Computed values

r2SCAN+U gives RbPuO(AsO4) (space group C2/c, No. 15) an electrons per atom (filled shells, Rb 4p) of 5.9, a band centre from the valence band top (filled shells, Rb 4p) of -9.44 eV, an electrons per atom (filled shells, Pu 6d) of 1.4, a band centre from the valence band top (filled shells, Pu 6d) of -3.85 eV, an electrons per atom (filled shells, Pu 5f) of 4.8 and a band centre from the valence band top (filled shells, Pu 5f) of -1.33 eV.
DFT (r2SCAN) gives CrTi2S4 (space group C2/m, No. 12) an electrons per atom (filled shells, Cr 3d) of 4.8, a band centre from the Fermi level (filled shells, Cr 3d) of -2.68 eV, an electrons per atom (filled shells, Ti 3d) of 2.8, a band centre from the Fermi level (filled shells, Ti 3d) of -3.11 eV, an electrons per atom (filled shells, S 3p) of 4.7 and a band centre from the Fermi level (filled shells, S 3p) of -4.48 eV.
DFT (r2SCAN) predicts that La2NiPdAs2 (space group P-6m2) has an electrons per atom (filled shells, La 5d) of 2.0, a band centre from the Fermi level (filled shells, La 5d) of -2.99 eV, an electrons per atom (filled shells, La 4f) of 0.2, a band centre from the Fermi level (filled shells, La 4f) of -2.06 eV, an electrons per atom (filled shells, Ni 3d) of 8.9 and a band centre from the Fermi level (filled shells, Ni 3d) of -1.74 eV.
DFT (r2SCAN) gives Y4Mg3Ag (space group P4/mmm, No. 123) an electrons per atom (filled shells, Y 4d) of 2.4, a band centre from the Fermi level (filled shells, Y 4d) of -1.24 eV, an electrons per atom (filled shells, Ag 4d) of 9.7 and a band centre from the Fermi level (filled shells, Ag 4d) of -5.17 eV.